Task: estimate the hybrid DFT (HSE06) result for La$_2$Al$_3$Ga (No. 25).
Answer: heat of formation -0.64 eV atom⁻¹

Q: What does r2SCAN+rVV10 give for Sn$_2$ScSbS$_5$ (No. 160)?
A: The heat of formation is -0.91 eV atom⁻¹.

Q: What does DFT (r2SCAN) give for SrCa$_2$Te$_3$ (No. 164)?
A: The heat of formation is -1.96 eV atom⁻¹.

Task: estimate the hybrid DFT (HSE06) result for Ti$_2$CoIr$_3$ (No. 166).
Answer: heat of formation -0.33 eV atom⁻¹

Task: estimate the DFT (LDA) result for Sn$_3$S$_2$Te$_4$ (No. 156) (remark: doubtful: it includes the strain energy of another functional's geometry).
Answer: heat of formation -0.12 eV atom⁻¹

Q: What does DFT (LDA) give for V$_4$NbB$_4$ (No. 87) (remark: doubtful: it includes the strain energy of another functional's geometry)?
A: The heat of formation is -0.32 eV atom⁻¹.

Q: What does WC give for MgCdHg2Te4 (I-42m) (remark: doubtful: it includes the strain energy of another functional's geometry)?
A: The heat of formation is -0.37 eV atom⁻¹.

Q: What does DFT (r2SCAN) give for CsRbGe$_2$F$_6$ (No. 6)?
A: The heat of formation is -2.64 eV atom⁻¹.

Task: estimate the r2SCAN+D3(BJ) result for FrKF$_2$ (No. 166).
Answer: heat of formation -2.86 eV atom⁻¹

Task: estimate the PET-OMAD-S (machine-learned potential) result for In$_6$PAs$_4$Sb (No. 25).
Answer: heat of formation -0.17 eV atom⁻¹

Task: estimate the DFT (PBEsol) result for GaAl$_5$Sb$_3$As$_3$ (No. 156).
Answer: heat of formation -0.21 eV atom⁻¹

Task: estimate the PET-OMat-S (machine-learned potential) result for TiCu4Al3 (P4/mmm).
Answer: heat of formation -0.26 eV atom⁻¹